Compound	Space group	Case	Functional	Result
HfZrSe$_4$	R-3m	-	DFT (PBEsol)	cell parameter a 4.947 Å; c 17.88 Å; mass per unit volume 7.696 g/cm3; avg. NN distance r$_{NN}$ 2.661 Å; minimum interatomic distance 2.638 Å
TiNbC$_2$	R-3m	-	DFT (PBEsol)	cell parameter a 3.097 Å; c 15.13 Å; mass per unit volume 6.535 g/cm3; avg. NN distance r$_{NN}$ 2.179 Å; minimum interatomic distance 2.170 Å
Ni$_3$Sn	Pmmn	-	DFT (PBEsol)	cell parameter a 4.211 Å; lattice parameter b 5.262 Å; c 4.485 Å; mass per unit volume 9.853 g/cm3; avg. NN distance r$_{NN}$ 2.523 Å; minimum interatomic distance 2.502 Å
face-centered cubic Ag	-	substitutional magnesium (MgAg), 1 in 27	DFT-LDA	cell parameter a 4.007 Å; average bond length at the dopant site (12 nearest neighbors) 2.831 Å; relative change in volume per atom 0.283 %
HgZn$_3$S$_4$	P3m1	gold incorporated on the zinc sublattice (AuZn) (site 5 of 6), 16.7% Au	DFT (r2SCAN)	cell parameter a 3.898 Å; relative change in volume per atom 1.528 %
Ti$_2$ReRu	Fm-3m	tungsten incorporated on the rhenium sublattice (WRe), 1 in 8	DFT (PBE)	cell parameter a 6.207 Å; average bond length at the dopant site (8 nearest neighbors) 2.713 Å; relative change in volume per atom 0.368 %
NbW$_2$MoSe$_8$	Pmm2	-	rev-vdW-DF2	cell parameter a 3.342 Å; lattice parameter b 12.92 Å; c 5.788 Å
Pb$_2$CGe	R3m	nitrogen incorporated on the carbon sublattice (NC), 1 in 7	DFT (PBE)	cell parameter a 4.134 Å; c 21.27 Å; average bond length at the dopant site (4 nearest neighbors) 2.440 Å; relative change in volume per atom 0.556 %